Within r2SCAN+rVV10, the (10-1) surface of Ba2SiTe4 (space group P2_1/m) is found to have an ionization potential (IP) of 4.16 eV. Within DFT-r2SCAN, the (010) surface of BeGeAsP (space group Cc) is found to have an ionization potential (IP) of 5.40 eV. The (112) surface of CrVO4-type indium(III) phosphate was studied in DFT-r2SCAN, where its ionization potential (IP) equals 8.18 eV. Within r2SCAN+U, the (010) surface of wolframite-type zinc tungstate is found to have an ionization potential (IP) of 7.44 eV.